DFT results

1. tetragonal Ga$_{4}$NP$_{2}$Sb (P$\bar{4}$m2): PET-OMAD-S (machine-learned potential) bulk modulus B$_{0}$ 85 GPa
2. Co3Ni2Si10 (C2/m): GFN1-xTB (tight binding) bulk modulus B$_{0}$ 134 GPa
3. trigonal cadmium zinc oxide CdZn$_{2}$O$_{3}$ (P3m1): PET-OMAD-S (machine-learned potential) bulk modulus B$_{0}$ 124 GPa
4. L12 Ag$_{3}$Au (Pm$\bar{3}$m), in the unit cell of Ag$_{3}$In: WC bulk modulus B$_{0}$ 93 GPa